Computed values

B2 FeRh (space group Pm-3m) by PW91 => magnetic moment per atom 2.1 μB/atom [observed: saturation moment per atom 1.85 μB (CsCl-type, polycrystal, 52.0 at.% Rh; high-temperature ferromagnetic phase, extrapolated to 0 K, magnetization)]
MoGeSi (space group I4mm) by PET-MAD-S 1.6 (machine-learned potential) => compression modulus 176 GPa
KO$_3$Br (space group R3m, no. 160), neutral interstitial Br (Br$_\text{i}$), vs. pure elements, 45 atoms/cell by vdW-DF-cx (remark: doubtful: it includes the strain energy of another functional's geometry) => ΔE$_f$ 0.5 eV
h-magnesium oxide (10-10) surface, 18.3 Å slab by DFT-PBEsol (remark: doubtful: it includes the strain energy of another functional's geometry) => E$_{surf}$ 1.2 J/m2 [observed: MgO (phase not stated): surface energy 1.2 J/m² (single crystal, 77 K, approximate mean effective surface energy to initiate cleavage, pre-cracked and tested at -196 C, double-cantilever beam cleavage)]
InP (indium phosphide), (110)-oriented slab, ≈8 Å thick, P → Bi substitution at the outermost P sites by hybrid DFT (HSE06) (remark: doubtful: the step to a band edge, which was taken from another method's bands, may not hold here) => calculated E$_g$^dir 0.685 eV
MgBr$_2$ (magnesium bromide) (space group C2/m, no. 12) by PBE+D3(BJ) => ε$_s$ 6
Ru$_2$CoPtAl$_4$ (110) surface (space group P4/mmm, no. 123), 10.5 Å slab by DFT (r2SCAN) => work function 4.8 eV
InTe (space group P63/mmc), sheet, 2 layers by PBE+D3(BJ) => reciprocal of the direction-averaged inverse hole effective mass 1.387 m0